| crystal | space group | system | functional | remark | result |
|---|---|---|---|---|---|
| monoclinic HfO2 | P21/c | Ba on Hf's site next to F on O's site, on the O site with 3 Hf neighbours at a mean 2.08 Å, net spin 1 μB at charge +2 and 0 μB at charge +1 | DFT (r2SCAN) | one charge would lose its carrier to a band | generalised configuration coordinate offset ΔQ between the +2 and +1 charge states 3.19 amu^½ Å; largest atom displacement on changing charge state, +2/+1 0.18 Å |
| monoclinic ZrO2 | P21/c | Se on O's site, on the O site with 4 Zr neighbours at a mean 2.21 Å, net spin 1 μB at charge +5 and 0 μB at charge +4 | DD-r2SCAN | it has rearranged away from the named sites; one charge is never the lowest (negative U); an unsure charge correction | generalised configuration coordinate offset ΔQ between the +5 and +4 charge states 2.22 amu^½ Å; largest atom displacement on changing charge state, +5/+4 0.12 Å |
| diamond cubic Si | Fd-3m | Ir on Si's site, net spin 0 μB at charge +1 and 1 μB at charge 0 | hybrid DFT (HSE06) | - | generalised configuration coordinate offset ΔQ between the +1 and 0 charge states 2.25 amu^½ Å; largest atom displacement on changing charge state, +1/0 0.13 Å |
| interstitial H defect in the near-interface region of an amorphous HfO<sub>2</sub>/monolayer WSe<sub>2</sub> stack | - | 0.3 Å into the monolayer WSe2 from interface 1, bonded to 1 O at charge +1, bonded to 1 Hf at charge -1 | HSE06+D3(BJ) | one site in one model; this method missed its lab check; includes rebonding | mass-weighted structural difference between the equilibrium geometries in charge states +1 and -1 10.0 amu^½ Å |
| quartz (silicon(IV) oxide) | P3<sub>2</sub>21 | magnesium atom occupying a silicon lattice site complexed with an oxygen vacancy, net spin 0 μB at charge +2 and 1 μB at charge +1, in a metastable form at charge +1 | DD-r2SCAN | it has rearranged away from the named sites; an unsure charge correction | generalised configuration coordinate offset ΔQ between the +2 and +1 charge states 10.62 amu^½ Å; largest atom displacement on changing charge state, +2/+1 1.13 Å |
| aluminium nitride | - | gold atom occupying an aluminum lattice site, net spin 1 μB at charge -1 and 0 μB at charge -2 | DFT (r2SCAN) | - | generalised configuration coordinate offset ΔQ between the -1 and -2 charge states 3.30 amu^½ Å; largest atom displacement on changing charge state, -1/-2 0.25 Å |
| gallium mononitride | - | cadmium atom occupying a gallium lattice site complexed with a gallium vacancy, net spin 2 μB at charge -2 and 1 μB at charge -3 | hybrid DFT (HSE06) | the pair isn't bound at some charges | generalised configuration coordinate offset ΔQ between the -2 and -3 charge states 1.69 amu^½ Å; largest atom displacement on changing charge state, -2/-3 0.10 Å |
| H_i near the interfaces of HfO<sub>2</sub> with a SiO<sub>2</sub> interlayer on Si(001) | - | 4.8 Å into the amorphous HfO2 from interface 2, the first interface of SiO2 with HfO2, bonded to 1 O at charge +1, bonded to 3 Hf at charge -1 | hybrid DFT (HSE06) | one site in one model; one charge is only metastable; the H stays a proton, with its electrons on the stack's own atoms; this method missed its lab check | mass-weighted structural difference between the equilibrium geometries in charge states +1 and 0 5.1 amu^½ Å |
| extra O atom at an interstitial site near the amorphous Al<sub>2</sub>O<sub>3</sub>/amorphous In<sub>3</sub>GaZn<sub>2</sub>O<sub>8</sub> interface | - | 5.0 Å into the amorphous Al2O3 from interface 2, bonded to 2 Al + 1 O at charge 0, bonded to 3 Al at charge -2 | hybrid DFT (HSE06) | one site in one model; a metastable level; its depth differs with its charge; this method missed its lab check; includes rebonding | mass-weighted structural difference between the equilibrium geometries in charge states 0 and -1 9.9 amu^½ Å |
| interstitial O near the interface of amorphous Al2O3 on bixbyite In2O3(001) | - | 2.7 Å into the amorphous Al2O3 from interface 2, bonded to 1 Al + 1 In + 1 O at charge +2, bonded to 3 Al at charge -2 | hybrid DFT (HSE06) | one site in one model; not converged with the cell's size; its depth differs with its charge; this method missed its lab check; includes rebonding | mass-weighted structural difference between the equilibrium geometries in charge states +2 and 0 16.7 amu^½ Å |
| C-type yttrium(III) oxide | - | yttrium vacancy, on the Y site with 6 O neighbours at a mean 2.28 Å, net spin 3 μB at charge +2 and 2 μB at charge +1 | HISS | the spin is unsure | generalised configuration coordinate offset ΔQ between the +2 and +1 charge states 2.77 amu^½ Å; largest atom displacement on changing charge state, +2/+1 0.18 Å |
| wurtzite ZnO | P63mc | Cu on Zn's site next to a vacancy of Zn, net spin 4 μB at charge +1 and 3 μB at charge 0 | HISS | the spin is unsure | generalised configuration coordinate offset ΔQ between the +1 and 0 charge states 2.96 amu^½ Å; largest atom displacement on changing charge state, +1/0 0.21 Å |
| monoclinic indium gallium zinc oxide | P2/m | aluminum atom occupying a gallium lattice site complexed with fluorine at an interstitial site, with its cations ordered, net spin 1 μB at charge 0 and 0 μB at charge -1 | DFT (r2SCAN) | - | generalised configuration coordinate offset ΔQ between the 0 and -1 charge states 1.60 amu^½ Å; largest atom displacement on changing charge state, 0/-1 0.17 Å |
| S on O's site near the interface of amorphous HfO2 on monolayer MoS2 | - | 1.2 Å into the amorphous HfO2 from interface 1, at a site bonded to 3 Hf | HSE06+D3(BJ) | one site in one model; includes a wider rearrangement of the stack; not converged with the cell's size; this method missed its lab check; includes rebonding | mass-weighted structural difference between the equilibrium geometries in charge states +4 and 0 28.9 amu^½ Å |
| anatase (titanium(IV) oxide) | - | iron atom occupying a titanium lattice site, net spin 3 μB at charge +1 and 4 μB at charge 0 | hybrid DFT (HSE06) | the same atoms are lower as another defect | generalised configuration coordinate offset ΔQ between the +1 and 0 charge states 1.46 amu^½ Å; largest atom displacement on changing charge state, +1/0 0.11 Å |
| O interstitial near the o-Hf<sub>0.5</sub>Zr<sub>0.5</sub>O<sub>2</sub>(100)/a-SiO<sub>2</sub> interface | - | 1.3 Å into the amorphous SiO2 from interface 1, bonded to 1 O + 1 Si at charge 0, bonded to 1 Hf + 1 Si at charge -2 | hybrid DFT (HSE06) | one site in one model; a metastable level; this method missed its lab check; includes rebonding | mass-weighted structural difference between the equilibrium geometries in charge states 0 and -1 14.4 amu^½ Å |
| O_i close to the Si(001)–Si<sub>4</sub>O<sub>5</sub>N<sub>2</sub> boundary | - | 0.1 Å into the amorphous Si4O5N2 from interface 1, bonded to 2 Si at charge 0, bonded to 2 Si at charge -2 | hybrid DFT (HSE06) | one site in one model; one charge is only metastable; its rebonding leaves an atom further out short of a bond; this method missed its lab check; includes rebonding | mass-weighted structural difference between the equilibrium geometries in charge states 0 and -1 13.6 amu^½ Å |
| H_i close to the Ge(001)–Al<sub>2</sub>O<sub>3</sub> boundary | - | 6.8 Å into the Ge from interface 2, the lower (001) face of Ge against Al2O3, bonded to 2 Ge at charge +1, bonded to 1 Ge at charge -1 | hybrid DFT (HSE06) | one site in one model; this method missed its lab check; includes rebonding | mass-weighted structural difference between the equilibrium geometries in charge states +1 and -1 8.5 amu^½ Å |
| tetragonal strontium titanium oxide | - | cadmium atom occupying a titanium lattice site, net spin 0 μB at charge 0 and 1 μB at charge -1 | DFT (r2SCAN) | one charge is never the lowest (negative U); depends on the cell's size; may include a distortion of the host itself | generalised configuration coordinate offset ΔQ between the 0 and -1 charge states 4.86 amu^½ Å; largest atom displacement on changing charge state, 0/-1 0.70 Å |
| BN | F-43m | C on B's site, net spin 0 μB at charge +1 and 1 μB at charge 0 | DD-r2SCAN | one charge is never the lowest (negative U) | generalised configuration coordinate offset ΔQ between the +1 and 0 charge states 1.68 amu^½ Å; largest atom displacement on changing charge state, +1/0 0.31 Å |
| near-interface O vacancy in a-SiO<sub>2</sub>/β-Ga<sub>2</sub>O<sub>3</sub>(-201) | - | 2.9 Å into the β-Ga2O3 from interface 1, at a site bonded to 4 Ga | hybrid DFT (HSE06) | one site in one model; not converged with the cell's size; this method missed its lab check; includes rebonding | mass-weighted structural difference between the equilibrium geometries in charge states 0 and -2 13.7 amu^½ Å |
| O vacancy near the interface of Hf<sub>0.5</sub>Zr<sub>0.5</sub>O<sub>2</sub>/SiO<sub>2</sub> on Si(001) | - | 2.6 Å into the amorphous SiO2 from interface 4, the lower (001) face of Si against SiO2, at a site bonded to 2 Si | hybrid DFT (HSE06) | one site in one model; includes a wider rearrangement of the stack; not converged with the cell's size; this method missed its lab check; includes rebonding | mass-weighted structural difference between the equilibrium geometries in charge states +2 and 0 24.1 amu^½ Å |
| Si on Al's site near the interface of amorphous Al2O3 on amorphous SiO2 | - | 1.0 Å into the amorphous Al2O3 from interface 2, at a site bonded to 4 O | hybrid DFT (HSE06) | one site in one model; one charge is only metastable; the glass itself may hold the carrier; this method missed its lab check; includes rebonding | mass-weighted structural difference between the equilibrium geometries in charge states +1 and -1 12.1 amu^½ Å |
| corundum (aluminium oxide) | - | zirconium atom occupying an aluminum lattice site, net spin 0 μB at charge +1 and 1 μB at charge 0 | HISS | - | generalised configuration coordinate offset ΔQ between the +1 and 0 charge states 1.12 amu^½ Å; largest atom displacement on changing charge state, +1/0 0.10 Å |